La2ScTiO6 (I4/m) by PBEsol -> density of states N(E) averaged over approximately E_F ± 0.4 eV 0.384 states/eV per atom, largest local magnetic moment (spin contribution) 0.000 Bohr magnetons